Calculated properties

At the r2SCAN, from the optical spectrum level, tetragonal Al$_{5}$Ta (P4/nmm, No. 129) shows an ω$_{p}$,intra of 4.51 eV.

According to DFT-r2SCAN, orthorhombic Sc$_{5}$Si$_{2}$Te$_{2}$ (Cmcm, No. 63) has a largest local moment of 0.34 Bohr magnetons, a magnetic polarization J of 0.00 T, an abs(P(E$_{F}$)) of 0.00 % and an energy of the lowest non-ferromagnetic order relative to the ferromagnetic state of -10 meV per magnetic atom.

According to r2SCAN+DMFT at 600 K with a fixed double counting, paramagnetic, from the conductivity under 0.5 eV, hexagonal Ni$_{3}$Co$_{3}$Fe (P6$_{3}$/m, No. 176) has a plasma energy ħω_p from σ$_{1}$(ω) below 0.5 eV in dynamical mean-field theory of 5.62 eV.

According to DFT-HSE06, monoclinic ordered Zr$_{0.5}$Ti$_{0.5}$S$_{3}$ (Pm, No. 6) has a theoretical band gap of 1.48 eV.

According to DFT-r2SCAN, a (100) slab of monoclinic ScB$_{3}$O$_{6}$ (C2, No. 5) has a surface energy of 0.76 J m⁻².

According to Meep, on r2SCAN+U with the gap of HSE06, rhombohedral NiFe$_{2}$Ti$_{3}$P$_{6}$O$_{24}$ (R3, No. 146) has a wire-grid extinction ratio (ER) at λ = 193 nm of 9.9 dB and a pass-axis transmittance of the wire grid at 193 nm of 47 %.

According to DFT-r2SCAN, rhombohedral Ca$_{3}$TeO$_{6}$ (calcium orthotellurate) (R$\bar{3}$, No. 148) has a LTC in the direction of easiest heat flow at 300 K from the phonon Boltzmann equation at the r2SCAN level of 9.14 W/mK.

According to Boltzmann equation in the hybrid HSE06, monoclinic Mg$_{6}$SeS$_{5}$ (C2/m, No. 12) (temperature: 300) has a direction-averaged lattice thermal conductivity κ$_{lat}$ at 300 K from the HSE06 phonon BTE of 5.82 W/mK, a smallest principal value of the HSE06 BTE lattice thermal conductivity tensor at 300 K of 5.46 W/mK, a highest-to-lowest directional ratio of lattice thermal conductivity κ$_{l}$ at 300 K obtained by solving the BTE with HSE06 of 1.16 and a mode-averaged relative phonon linewidth ⟨Γ/ω⟩ (HSE06 + BTE, 300 K) of 1.97 %.